[GGA-PBE] Hf2PbSrO6 [Pmm2] (remark: doubtful): formation energy per atom = -2.98 eV/atom
[PET-OMAD-S (machine-learned potential)] Al2YN3 [P-3m1]: formation energy per atom = -1.33 eV/atom
[GGA-PBE] GaCu2N2I [I-4m2]: formation energy per atom = 0.37 eV/atom
[r²SCAN+rVV10] NbScMg2O6 [P4/mmm] (remark: doubtful: it includes the strain energy of another functional's geometry): formation energy per atom = -2.63 eV/atom